Calculated properties

a-InGaZnO (In:Ga:Zn = 1:3:2), Zn atom (neighbours O at 1.96, 1.97 and 1.98 Å; H at 1.69 Å; nearest metal Ga at 3.27 Å; 1.69 Å from the defect) at interstitial H (charge -1; as H on metal; nearest metals Zn at 1.7 Å, Zn at 2.1 Å, Ga at 2.5 Å, In at 3.2 Å and Zn at 3.4 Å)
functional: r²SCAN ΔSCF
remark: not checked against measurements; a learned potential made the glass; usually not the lowest form at this charge; without the cell's charged background, about 0.2 eV higher per unit of positive charge
ΔBE(Zn 2p) relative to the Zn mean in the defect-free film: -0.42 eV

glassy GeS2, reaction Ge-S + HF → Ge-F + H-S of one molecule with one Ge-S bond, for one representative 2.23 Å Ge–S bond, attacked Ge coordinated by 4 S, leaving S by 2 Ge, Ge–S–Ge angle 109°
functional: rev-vdW-DF2 on r²SCAN+rVV10 geometries
remark: the same calculation in r2SCAN+rVV10 missed its lab check on reaction energies; a learned potential made the glass
reaction energy relative to the gas-phase molecule and the pristine glass (negative = exothermic): 0.22 eV